Simulation summary

At the ωB97M-V//r2SCAN+rVV10 level, the reaction NH3(g) + H* → NH2* + H2(g) (exchange with a surface group; the two bonds swap partners) at a surface C atom at a step's edge on H-covered (0001) surface of the 4H polytype of SiC, with bilayer steps (surface cell area 2.62 nm²) (remark: not checked against measurements) shows a reaction energy from separated reactants to separated products of 1.50 eV.
According to HSE06, B on Ge's site in Ge4Se3S (P-1) (an ordered alloy, on the 2i site with 3 Se neighbours at a mean 2.55 Å, with the pure elements as reservoirs) (remark: not checked against measurements) has a defect formation energy at mid-gap of 1.34 eV, an energetically most favorable charge state, Fermi level halfway between VBM and CBM of 1 e, a formation energy at the VBM for charge state +1 of 0.60 eV and a formation energy at the VBM for charge state -1 of 2.71 eV.
At the r2SCAN-D4//ωB97X-D3(BJ) level, the gas-phase dissociative ionization e⁻ + tBuCOOH → (CH3)2CC(O)OH + CH3⁺ + 2 e⁻ (parent molecule: pivalic acid) shows a 0 K thermochemical limit for the reaction of 13.01 eV.
According to r2SCAN with spin–orbit coupling + Boltzmann transport with a constant mean free path, LiCa2Ge3 (Pnnm) (r2SCAN structure, axes c < a < b) (remark: not checked against measurements) has a Δρ⊥/ρ0 (orbital, averaged over three axes, Bλ = 100 T·nm) of 3.6 %, a Δρ⊥/ρ0 (orbital, averaged over three axes, Bλ = 1000 T·nm) of 110 %, a longitudinal orbital magnetoresistance Δρ/ρ at Bℓ = 100 T nm, averaged over three axes of 0.50 % and a longitudinal orbital magnetoresistance Δρ/ρ at Bℓ = 1000 T nm, averaged over three axes of 6.7 %.
At the HSE06 on r2SCAN+rVV10 geometries level, a free-standing (001) slab of polar orthorhombic (Pca21) ZrO2 with 6 cation layers (polar axis c, with 2 × (OH⁻ added on the positive face and H⁺ added on the negative face) per 27 Å² cell, faces named by its polarization as cut) (remark: not checked against measurements; the film left that phase as it relaxed, and what it became depends on the search; rough, as the bare film leaves this phase) shows a total-energy change per pair of compensating surface charges, relative to the bare film, with H2O consumed (negative if favored) of -2.068 eV.
According to r2SCAN+rVV10, antipolar Pbca-HfO2 with 12.5% of the host cations replaced by yttrium and 12.5% by niobium (fully relaxed, single Hf24Y4Nb4O64 SQS) has an effective coordination number of oxygen of 3.4 and a mean bond distance of O to its bonded neighbours of 2.129 angstrom.
According to unimolecular rate theory on ωB97M(2)//PBE0-D3(BJ), gaseous Al(C2H5)2(EtCp) (10 Pa partial pressure, N2 buffer gas at 100 Pa) (remark: the same calculation in ωB97M-V missed its lab check on main-group rates) has a base-10 logarithm of the total one-step unimolecular dissociation rate in s⁻¹ at 100 °C of -10.8, a base-10 logarithm of the total one-step unimolecular dissociation rate in s⁻¹ at 200 °C of -5.7, a base-10 logarithm of the total one-step unimolecular dissociation rate in s⁻¹ at 300 °C of -2.4, a base-10 logarithm of the total one-step unimolecular dissociation rate in s⁻¹ at 400 °C of 0.0 and a decomposition temperature at a total one-step unimolecular rate of 0.01 s⁻¹ of 315 °C.
According to LAK on r2SCAN geometries, an O atom (bonded to 1 In and 2 Ga at 1.84 to 2.19 Å) in amorphous InGaZnO4 (cooled at 3 K/ps) (defect-free, quenched sample 2) (remark: such values missed their lab check; a learned potential made the glass) has a ¹⁷O quadrupole coupling C_Q (eQV_zz/h) of 5.00 MHz.
At the transition-state theory with Eckart tunneling on PW6B95-D3(BJ)//ωB97X-D3(BJ) level, the reaction SiH2Cl2(g) + Si2H6(g) → SiH3SiH2Cl(g) + SiH3Cl(g) (remark: not checked against measurements) shows a log10 of the bimolecular rate constant in cm³/(molecule·s) at 100 °C (high-pressure limit) of -44.1, a log10 of the bimolecular rate constant in cm³/(molecule·s) at 200 °C (high-pressure limit) of -37.8, a log10 of the bimolecular rate constant in cm³/(molecule·s) at 300 °C (high-pressure limit) of -33.6 and a log10 of the bimolecular rate constant in cm³/(molecule·s) at 400 °C (high-pressure limit) of -30.7.
According to DD-RSH-CAM, Si on Hf's site in HfZrO4 (P-1) (an ordered alloy) has a minimum Si–O interatomic distance in charge state -1 of 1.64 angstrom, an off-centre displacement of the Si atom at charge -1 of 0.67 angstrom, a minimum Si–O interatomic distance in charge state -2 of 1.75 angstrom and an off-centre displacement of the Si atom at charge -2 of 0.52 angstrom.
According to RPBE ΔSCF on r2SCAN+rVV10 geometries, a surface Co atom (bonded to H and 9 Co, and to Si of the adsorbate; 0.1 Å above the adsorbate-free surface's top heavy atom) beside reacted SiH(NMe2)3 (split into C6H18N3Si (on Co) and H (on Co)) on bare (0001)-oriented cobalt surface (surface coverage 1.19 nm⁻²) (remark: its lab check passed, but had no case like this; other products may be lower; about the mean of a spin-split line) has a Co 2p3/2 core-level shift with respect to the substrate line of -0.02 eV.
According to r2SCAN+rVV10//rev-vdW-DF2, the reaction Mo(C6H6)2* → Mo(cyclo[CCHCHCHCHCH])(C6H6)* + H* on Mo(110) precovered with 9.1 NH per nm² (1.75 nm² surface supercell) (remark: the same calculation in rev-vdW-DF2 missed its lab check on clean surfaces' barriers; the layer rearranges into a higher form than its reference, and a lower one may exist; the barrier may be too high, as the path starts above the reactants' lowest state) has an intrinsic activation energy of the surface step, from the adsorbed reactant of 1.04 eV.
At the r²SCAN level, the (0001) surface of Pd2Al3 (P-3m1) (D513 structure, 15.5 Å slab, relaxed in the 1×1 cell, cut between atomic planes 1.50 Å apart, with Al outermost on both sides, for the outermost Al atom) shows an atomic displacement along the outward surface normal from the bulk-truncated position of -0.10 angstrom, a lateral atomic relaxation from the bulk-truncated position of 0.00 angstrom, a q_Bader of 1.34 e and a minimum Al-Pd distance of 2.582 angstrom.
According to HSE06-D3//r2SCAN+rVV10, a freestanding MoS2 monolayer with adsorbed N2 (coverage 0.72 × 10¹⁴ cm⁻², molecular state) (remark: not checked against measurements) has an adsorption energy, defined as E(adsorbate/surface) − E(surface) − E(free adsorbate) of -0.14 eV.
At the harmonic transition-state theory on rev-vdW-DF2 level, the reaction Al(CH3CH(CH2)CH3)* → Al* + CH3CH(CH2)CH3* on Al/Rh-terminated RhAl(110) (remark: this method missed its lab check on barriers) shows a log10(kf/s⁻¹) at 200 °C of -2.0, a log10(kf/s⁻¹) at 300 °C of 0.5, a log10(kf/s⁻¹) at 400 °C of 2.2 and a log10 of the site-normalized backward rate constant in s⁻¹ at unit coverages, 300 °C of 7.9.
At the r2SCAN on HSE06 geometries level, Si on N's site in wurtzite AlN (P63mc) (charge 0, spin 1/2, about C1 symmetry, nucleus: N with 4 Al at 1.87 to 1.89 Å, 3.13 Å from the atom with the most spin) (remark: in a test radical the isotropic part was over 25% off the all-electron value) shows a ¹⁴N isotropic hyperfine coupling constant of 5.10 MHz and a nitrogen-14 anisotropic hyperfine parameter (A∥ − a)/2 of 1.53 MHz.
According to r2SCAN+rVV10, N dopant on the O site at the 180° (010) domain wall in orthorhombic Pca2_1 HfO2 (with the tetragonal pattern reversed and the polar layers in register, which is locally Pbca, at +1% biaxial strain across the polar axis, charge -1, defect at (0.25, 0.25, 0.25) of the non-polar parent's cell, 4-fold O site, one defect per 53 Å² of wall) (remark: not checked against measurements; uncorrected for its images' field, which can attract the wall) has a binding energy of the defect to the domain wall, positive for attraction of 0.016 eV and a magnitude of ΔE between the domains on either side of the wall of 0.000 eV.
At the B2GP-PLYP-D3(BJ)//ωB97X-D3(BJ) level, the gas-phase dissociative electron attachment e⁻ + AlMe2(NCO) → AlMe2⁻ + NCO (remark: not checked against measurements) shows a 0 K thermochemical limit for the reaction of 4.76 eV.
According to r²SCAN, wurtzite ZnO with Mg on 25% of the cation sites, with the dopants filling whole columns along c (stress-free, Zn36Mg12O48 cell, uniform polarization reversal through the layered hexagonal structure) (remark: the same calculation in r2SCAN+rVV10 missed its lab check; real films switch at far lower fields) has an intrinsic coercive field for forward switching, from the steepest slope of the energy path of 15.8 MV/cm and a theoretical intrinsic coercivity from the steepest slope of the polarization-reversal path, backward of 15.8 MV/cm.
At the ωB97M-V//ωB97X-D3(BJ) level, gaseous CrBr4⁺ (cation of: chromium tetrabromide) (remark: a ground state's spin is unsure) shows a multiplicity of the electronic ground state of 2.
According to HSE06-D3(BJ)//r2SCAN+rVV10, the reaction Cl* + H* → HCl(g) (recombinative desorption) at the two atoms of one dimer (Ge-Cl and Ge-H) on otherwise clean Si0.5Ge0.5(001)-2×1 with its in-plane lattice constant fixed to that of Si (strain −2.0%) (surface cell area 2.36 nm²) (remark: not checked against measurements; one random arrangement of the alloy; the reference surface relaxed to a lower form) has an overall reaction energy, products separated of 1.82 eV, an E_rxn, adsorbed final state, no desorption of 1.58 eV and an energy needed to release the adsorbed product into the gas phase of 0.25 eV.
At the rev-vdW-DF2 level, cyclo[C(CHCH)CHCHCHCH]* + * → cyclo[C(CHC)CHCHCHCH]* + H* over Rh(111) (remark: not checked against measurements) shows a reaction energy at infinite separation of the adsorbed species of 0.00 eV.
According to r²SCAN, filled beta-Mn-type Mo3NPd2 (cell and coordinates from the r²SCAN meta-GGA) has a G/A (ballistic) across (001) of 0.149 ×10¹⁵ S/m², a G/A (ballistic) across (110) of 0.138 ×10¹⁵ S/m² and a G/A (ballistic) across (111) of 0.142 ×10¹⁵ S/m².
According to r2SCAN+rVV10, a free-standing (11-20) film of 10 cation layers cut from wurtzite (P63mc) GaN (at -2% biaxial strain, bare) (remark: not checked against measurements) has a bond length averaged over cation layer 1 as counted from each of the two surfaces of 1.866 angstrom, a bond length averaged over cation layer 2 as counted from each of the two surfaces of 1.932 angstrom, a bond length averaged over cation layer 3 as counted from each of the two surfaces of 1.936 angstrom, a bond length averaged over cation layer 4 as counted from each of the two surfaces of 1.932 angstrom and a bond length averaged over cation layer 5 as counted from each of the two surfaces of 1.932 angstrom.